1. SnF4(001), reaction Sn* + 4 F* + 4 CH3COOH(g) → Sn vacancy + Sn(CH3COO)4(g) + 4 HF(g) at a top Sn atom (originally bonded to 6 F), 1.65 nm² cell: HSE06-D3(BJ)//r²SCAN+rVV10 (remark: r2SCAN+rVV10 missed its lab check on which materials etch) energy of the overall reaction per atom removed 3.56 eV
2. (111) surface of BaF$_{2}$, reaction Ba* + 2 F* + 2 SiH4(g) → Ba vacancy + BaH2(g) + 2 SiH3F(g) at a top Ba atom (originally bonded to 7 F), surface area of 1.48 nm² per cell: HSE06-D3(BJ)//r²SCAN+rVV10 (remark: r2SCAN+rVV10 missed its lab check on which materials etch) energy of the overall reaction per atom removed 8.40 eV
3. α-PdCl$_{2}$ (110), reaction Pd* + 2 Cl* + 2 CH3CN(g) → Pd vacancy + PdCl2(CH3CN)2(g) at a top Pd atom (originally bonded to 4 Cl), surface area of 1.55 nm² per cell: HSE06-D3(BJ)//r²SCAN+rVV10 (remark: not checked against measurements) energy of the overall reaction per atom removed 2.81 eV
4. α-AlF$_{3}$ (11-20), reaction Al* + 3 F* + 3 HNMe2(g) → Al vacancy + Al(NMe2)3(g) + 3 HF(g) at a top Al atom (originally bonded to 5 F), surface area of 1.39 nm² per cell: r²SCAN+rVV10 (remark: this method missed its lab check on which materials etch) energy of the overall reaction per atom removed 7.46 eV
5. GaF$_{3}$(01-12) slab at its fivefold-coordinated site, reaction Ga* + 3 F* + N2H4(g) → Ga vacancy + GaF3(N2H4)(g) at a top Ga atom (originally bonded to 5 F), surface area of 2.01 nm² per cell: rev-vdW-DF2//r²SCAN+rVV10 (remark: not checked against measurements) energy of the overall reaction per atom removed 2.14 eV
6. fluorinated m-ZrO$_{2}$(-111), F areal density 18.0 × 10¹⁴ cm⁻², reaction Zr* + 4 F* + 2 HCl(g) → Zr vacancy + ZrF2Cl2(g) + 2 HF(g) at a top Zr atom (originally bonded to 6 F; already out on the surface, 6.4 Å from its lattice site), reconstructed surface, 1.33 nm² cell: HSE06-D3(BJ)//r²SCAN+rVV10 (remark: r2SCAN+rVV10 missed its lab check on which materials etch; the surface has many rebuilt forms, and lower ones may exist; the surface is metastable, as it has a lower form) energy of the overall reaction per atom removed 2.75 eV
7. periodic bulk crystal of CrF$_{3}$ [R-3c], etch reaction CrF3(s) + H(Me2amd)(g) → CrF2(Me2amd)(g) + HF(g) (Me2amd = N,N'-dimethylacetamidinate): ωB97M-V//r²SCAN+rVV10 (remark: only r2SCAN+rVV10 has a lab check's verdict) energy of the overall reaction per atom removed 3.41 eV
8. CuO(111) at zero adsorbate coverage, reaction Cu* + 2 HCl(g) + TMEDA(g) → Cu vacancy holding 2 H + CuCl2(TMEDA)(g) (TMEDA = tetramethylethylenediamine) at a top Cu atom (originally bonded to 3 O), surface area of 1.39 nm² per cell: RPBE//r²SCAN+rVV10 (remark: not checked against measurements; another spin state is close in energy; its electronic state is in doubt; r2SCAN+rVV10 distorts this crystal's cell) energy of the overall reaction per atom removed -1.63 eV